cyclic CH(O)CHCHCHCHCH adsorbed on the Mo(111) surface by rev-vdW-DF2 => shortest bond from adsorbate O to surface Mo 2.12 Å, shortest bond from adsorbate C to surface Mo 2.18 Å, O-C bond length within the adsorbate 1.46 Å, longest C-C bond length within the adsorbate 1.54 Å
Hf(OiPr)4 adsorbed on bare β-Mo2N(001), adsorbed without dissociation, 0.69/nm² by rev-vdW-DF2 (remark: the surface is metastable, as it has a lower form) => shortest bond from adsorbate O to surface Mo 2.16 Å
surface-bound CH3OH on silicon-terminated Mo5Si3(110) by rev-vdW-DF2 => shortest bond from adsorbate O to surface Mo 2.37 Å, C-H bond length within the adsorbate 1.10 Å, C-O bond length within the adsorbate 1.47 Å, O-H bond length within the adsorbate 0.98 Å
atomic O adsorbed on a free monolayer of MoS2, with one top S in 16 missing, coverage of 0.72 nm⁻² by r2SCAN+rVV10 => shortest bond from adsorbate O to surface Mo 2.06 Å
adsorbed H2O on the Mo–Si-terminated t-MoSi2(110) surface (t = tetragonal) by rev-vdW-DF2 => shortest bond from adsorbate O to surface Mo 2.35 Å, O-H bond length within the adsorbate 0.98 Å